one added water molecule (whole or as two hydroxyls) in amorphous In-Ga-Zn oxide (In:Ga:Zn = 5:1:3), mean over sites beside voids
functional: HISS
remark: a learned potential made the glass; not checked against measurements, and a related check on crystals missed
reaction energy for dissociation of the molecule into two hydroxyls: -1.01 eV

gas-phase ion-pair formation e⁻ + HfCp2Me → HfCp2⁺ + CH3⁻ + e⁻
functional: PBE0-D3(BJ)//ωB97X-D3(BJ)
remark: not checked against measurements
0 K thermochemical limit for the reaction: 8.48 eV

atomic Cu adsorbed on Al-terminated θ-CuAl2(001)
functional: r2SCAN+rVV10//rev-vdW-DF2
remark: the same calculation in rev-vdW-DF2 missed its lab check; the surface itself rearranges
ΔE_f (reference: Cu(s)): 0.40 eV

layered hexagonal (held flat) Al0.75Sc0.25N with B on 8.33% of the cation sites, clamped to the wurtzite phase's (0001) plane at 0% biaxial strain, one quasi-random Al32Sc12B4N48 cell
functional: DFT (LDA)
remark: the same calculation in HSE06 missed its lab check
calculated electronic band gap (counting any defect levels): 1.63 eV

gas-phase dissociation SiF2(OEt)⁻ → SiF(OEt)⁻ + F
functional: ωB97M-V//ωB97X-D3(BJ)
remark: not checked against measurements
fragmentation energy at 0 K: 6.59 eV

amorphous InGaZnO4, In atom (bonded to 5 O; 1.90 Å from the defect) at an O vacancy (charge +2; the missing O was bonded to 2 In and 1 Zn; nearest metals In at 1.9 Å, In at 2.3 Å, Zn at 2.4 Å, Ga at 3.4 Å and Ga at 3.5 Å)
functional: HSE06 on r2SCAN geometries
remark: such values missed their lab check, which had only other elements; a learned potential made the glass; includes a lasting rearrangement of the glass
QCC C_Q for In-115: -395 MHz

hydroxylated (001) surface of monoclinic HfO₂ with 7.6 bridging OH groups per nm², surface O atom (bonded to 2 Hf, and to Mo of the adsorbate; 0.2 Å below the adsorbate-free surface's top heavy atom) beside the adsorbed product of the step O-H* + MoO2Cl2 → O-MoO2Cl* + HCl, coverage = 0.95/nm2
functional: r2SCAN ΔSCF on r2SCAN+rVV10 geometries
remark: its lab check passed, but had no case like this; the product may have lower forms
O 1s XPS binding energy referred to the vacuum level of the surface before adsorption and calibrated to a single measured peak: 535.87 eV
O 1s core-level shift with respect to the substrate line: 0.57 eV
O 1s BE shift from the substrate line (initial-state part only): 0.57 eV
final-state component of the O 1s CLS (referenced to the substrate line): 0.00 eV

bare W(110), reaction AlEt3 → C6H14Al* + H* (by C-H scission; AlEt3 = triethylaluminium) at a full inhibitor layer of (dimethylamino)trimethylsilane (bound by SiMe3(NMe2) → SiC5H14N* + ½ H2; 2.0 per nm²), 1.48 nm² cell, gas at 10 Pa
functional: transition-state theory on optB88-vdW//r2SCAN+rVV10
remark: not checked against measurements; assumes that the H is carried off; from a constrained structure, not a true saddle; the top may be a constrained point on the way into the layer; with estimated vibrations
log10(r_net / s⁻¹) per site at 150 °C, competing reactions neglected: -2.1
log10(r_net / s⁻¹) per site at 250 °C, competing reactions neglected: -2.0
log10(r_net / s⁻¹) per site at 350 °C, competing reactions neglected: -1.9

the (221)[1-10] symmetric tilt grain boundary in C11b WSi2
functional: RPBE
remark: not checked against measurements
interfacial work of separation: 2.87 J/m^2

Si₂₇C₁₈O₄₅H₅₄ supercell representing low-k OSG (SiCOH) with 2 terminal methyls per 3 Si, reaction Si-O + NH3 → Si-NH2 + H-O of one molecule with one Si-O bond, encounter complex before reaction at one typical 1.61 Å bond, first shell of attacked Si: 4 O, of departing O: 2 Si, angle at O 145°
functional: r2SCAN+rVV10
remark: the glass is a bond-switching model
leaving-group distance d(Si–O_lg) at the attacked Si: 1.61 Å
Si···N separation of the attacked centre and the guest molecule's N: 3.29 Å
distance between the attacking molecule's nitrogen and the transferring hydrogen: 1.02 Å
O···H distance (leaving atom to transferred atom): 2.90 Å

(0001) face of beta-Si₃N₄ carrying 6.0 NH₂ sites and 6.0 NH sites per nm², band of the antisymmetric Si-N stretch of NH bonded to two Si (mixed with the bend of NH bonded to two Si; motion of the slab's own bonds; 9 modes per cell), supercell cross-section 1.5 nm²
functional: r2SCAN+rVV10
remark: such values missed their lab check in r2SCAN+rVV10
harmonic frequency ω of the band's lowest-frequency mode: 940 cm-1
harmonic frequency ω of the band's highest-frequency mode: 966 cm-1
harmonic wavenumber ν̃ probed by a surface-normal electric field: 940 cm-1
harmonic frequency ω as probed by a surface-parallel IR field: 953 cm-1

oxygen vacancy (V_O) with adjacent aluminum-for-hafnium substitution (2 Al for 2 Hf) near the interface of amorphous InGa₃Zn₂O₈ with amorphous HfO₂, 0.2 Å deep in a-HfO₂, measured from interface 1
functional: DFT-r2SCAN
remark: one site in one model; shallow levels aren't counted; a nearby site is lower; a lower state of another sort isn't counted
charge state stable throughout the band gap of amorphous InGa₃Zn₂O₈: 0.00 e